Simulation summary

[optB88-vdW] monoclinic CoNiAl2(100) (P2_1), 9.1 Å thick: theoretical energy gap = 0.00 eV
[DFT (PBE)] zinc-blende tin monocarbide(110), slab thickness 7.1 Å, H-passivated: theoretical energy gap = 2.25 eV